{"compound": "borosilicate glass with four B to 15 Si (modelled as Si30B8O72)", "system": "reaction Si-O + H2 → Si-H + H-O of one molecule with one Si-O bond, at one 1.63 Å bond picked as typical, with the attacked Si bonded to 4 O, and the leaving O to 2 Si at an angle of 124° to the bond", "method": "r²SCAN+rVV10", "remark": "not checked against measurements; the glass is a bond-switching model", "relative energy ΔE of the reactant complex (free gas + empty glass = 0) [eV]": -0.11}
{"compound": "amorphous Y2Si2O7", "system": "reaction Y-O + NH3 → Y-NH2 + H-O of one molecule with one Y-O bond, at one 2.3 Å bond picked as typical, with the attacked Y bonded to 7 O, and the leaving O to 4 Y at angles of 98°, 105° and 125° to the bond", "method": "r²SCAN on r²SCAN+rVV10 geometries", "remark": "not checked against measurements; a learned potential made the glass; other bonds change too; the search is unsure in glasses with a metal", "relative energy ΔE of the reactant complex (free gas + empty glass = 0) [eV]": -0.06}
{"compound": "glassy Na2Si2O5", "system": "reaction Si-O + HF → Si-F + H-O of one molecule with one Si-O bond, a single typical 1.64 Å bond between the attacked Si (bound to 4 O) and the leaving O (bound to 2 Si, bond angle 130°)", "method": "PBE0-D3(BJ) on r²SCAN+rVV10 geometries", "remark": "not checked against measurements; a learned potential made the glass; other bonds change too; the search is unsure in glasses with a metal", "relative energy ΔE of the reactant complex (free gas + empty glass = 0) [eV]": -0.98}
{"compound": "glassy GeS2", "system": "reaction Ge-S + H2 → Ge-H + H-S of one molecule with one Ge-S bond, a single typical 2.26 Å bond between the attacked Ge (bound to 4 S) and the leaving S (bound to 2 Ge, bond angle 82°)", "method": "r²SCAN on r²SCAN+rVV10 geometries", "remark": "not checked against measurements; a learned potential made the glass", "relative energy ΔE of the reactant complex (free gas + empty glass = 0) [eV]": 0.31}
{"compound": "low-k organosilicate glass (SiCOH) with a 1:3 CH3:Si ratio (Si30C10O55H30 supercell)", "system": "reaction Si-O + H2S → Si-SH + H-O of one molecule with one Si-O bond, one bond selected for low ETS, r = 1.62 Å, CN(attacked Si) = 4 O, CN(leaving O) = 2 Si, θ(Si–O–Si) = 122°", "method": "rev-vdW-DF2 on r²SCAN+rVV10 geometries", "remark": "not checked against measurements; the glass is a bond-switching model", "relative energy ΔE of the reactant complex (free gas + empty glass = 0) [eV]": -0.46}
{"compound": "silicon-rich amorphous SiN:H network in which H makes up 13% of the atoms (Si52N56H16 cell)", "system": "reaction Si-N + HBr → Si-Br + H-N of one molecule with one Si-N bond, at one 1.78 Å bond selected for its low-energy transition state, attacked Si coordinated to 3 N and 1 Si, leaving N to 3 Si at 103° and 113° to that bond", "method": "rev-vdW-DF2 on r²SCAN+rVV10 geometries", "remark": "not checked against measurements; the glass is a bond-switching model", "relative energy ΔE of the reactant complex (free gas + empty glass = 0) [eV]": -0.33}
{"compound": "glassy Al2SiO5", "system": "reaction Al-O + H2 → Al-H + H-O of one molecule with one Al-O bond, single 1.92 Å bond picked for low TS energy, attacked Al 5-fold coordinated by O, leaving O 3-fold coordinated by Al with its other bonds at 124° and 127° to this one", "method": "r²SCAN+rVV10", "remark": "not checked against measurements; a learned potential made the glass; the search is unsure in glasses with a metal", "relative energy ΔE of the reactant complex (free gas + empty glass = 0) [eV]": -0.19}
{"compound": "glassy TiO2", "system": "reaction Ti-O + H2S → Ti-SH + H-O of one molecule with one Ti-O bond, attack at the Ti of one TiO6 unit, 2.17 Å bond taken as typical, leaving O shared by 3 Ti at 102° and 112° to this bond", "method": "r²SCAN on r²SCAN+rVV10 geometries", "remark": "not checked against measurements; a learned potential made the glass; other bonds change too; the search is unsure in glasses with a metal; includes a lasting rearrangement of the glass", "relative energy ΔE of the reactant complex (free gas + empty glass = 0) [eV]": 4.02}